First-principles data

PbCdSTe (11-20) surface (R3m), 8.4 Å thick layer; DFT (PBEsol); VBM depth below vacuum 4.83 eV
potassium lutetium tungstate (KLuW<sub>2</sub>O<sub>8</sub>) (C2/c), neutral native K interstitial (K<sub>i</sub>), supercell of 24 atoms; DFT (r2SCAN); maximum displacement of a host atom from its unrelaxed position 0.579 Å
CdRh2O4 (I41/amd), Ir substituting for Rh, 1 in 8; DFT (r2SCAN); calculated largest spacing between adjacent energy levels near the Fermi level 0.943 eV; calculated HOMO-LUMO energy gap ΔE<sub>HL</sub> 0.943 eV
Ag<sub>2</sub>HgBr<sub>2</sub>I<sub>2</sub> (P2), neutral vacant Ag site (VAg) (site 1 of 2), supercell of 28 atoms; hybrid DFT (HSE06); calculated largest spacing between adjacent energy levels near the Fermi level 2.299 eV; calculated HOMO-LUMO energy gap ΔE<sub>HL</sub> 0.000 eV
D019 Fe<sub>3</sub>Ga, Co incorporated on the Fe sublattice (CoFe), on 1 of 18 sublattice sites; hybrid DFT (HSE06) (remark: doubtful: it includes the strain energy of another functional's geometry); ΔE<sub>sub</sub> -0.41 eV
Hf4N5 (I4/m), neutral N vacancy (4-fold site), 36-atom cell, N-rich; PET-OMat-S (machine-learned potential); defect formation energy 3.04 eV
Ca3Ag2Zn7 (R-3m); SevenNet-0 (machine-learned potential); Voigt–Reuss–Hill shear modulus 12.68 GPa; polycrystalline Young's modulus (Hill) 35.10 GPa; single-crystal elastic constant C11 67.34 GPa; single-crystal elastic constant C12 40.87 GPa; single-crystal elastic constant C13 41.04 GPa; single-crystal elastic constant C33 73.66 GPa
Y<sub>3</sub>TiGa<sub>12</sub> (P4/mmm), neutral vacant Ga site (VGa) (site 2 of 5), supercell of 32 atoms; DFT (PBEsol); electronic DOS in a window of about ±0.4 eV centered on the Fermi energy 0.388 states/eV per atom
Ca3Ir2B (C2/c), (100) surface, 13.4 Å film; DFT (r2SCAN); E<sub>vac</sub> − E<sub>F</sub> 2.99 eV
NbPt<sub>2</sub> (110) surface (I4/mmm), 9.6 Å thick layer; HISS; calculated energy gap 0.00 eV
Hf<sub>2</sub>CSb (P6<sub>3</sub>/mmc); DFT (r2SCAN); formation energy from the elements -0.86 eV atom⁻¹
Rh<sub>3</sub>Sn<sub>4</sub>, (100)-cut slab, about 12 Å thick, with copper in place of the outermost rhodium; rVV10; E<sub>vac</sub> − E<sub>F</sub> 4.53 eV